compound, symmetry, functional, result
Cu3(AsO4)2, P-1, an independent-particle absorption spectrum (r2SCAN+U), theoretical maximum solar cell efficiency for a film 100 nm thick 10.4 %
(110) RePO₅ surface, "C2/c, #15", r2SCAN, E_vac − E_F 7.0 eV
Ga₅PdPa, "P4/mmm, #123", r2SCAN, volume 18 Å³/atom
ZnAg₂SiTe₄, "I4̄, #82", HSE06+D3, ΔH_f -0.2 eV/atom
Na₂NbO₆As, "C2/c, #15", r2SCANh, ε_inf 3.08; lowest zone-centre optical mode frequency 79 1/cm; highest zone-centre vibrational frequency including the LO shift 955 1/cm
(001) Al₂Ca₃N₄ surface, "C2/c, #15", r2SCAN, surface energy 1.4 J/m2
(101̄1) Al₇Mg₆ surface, "R3̄m, #166", r2SCAN, surface energy 0.8 J/m2
Ba3RuO6, P21/c, r2SCAN, net magnetization 0.0 μ_B/atom
Ti₄HfN₄, "C2/m, #12", r2SCAN, ΔH_f -1.8 eV/atom
NdRb₂P₅O₁₅, "Cc, #9", r2SCAN, volume 15 Å³/atom
Ti₂Sc₂N₃, "C2/m, #12", isotropic Eliashberg theory in PBEsol, isotropic Migdal–Eliashberg critical temperature 0.0 K
O1-nickel(IV) oxide, "P3̄m1, #164", r2SCAN+U+rVV10, r2SCAN+U Boltzmann-transport lattice thermal conductivity κ_l along the highest-κ direction at room temperature 416.44 W/(m·K)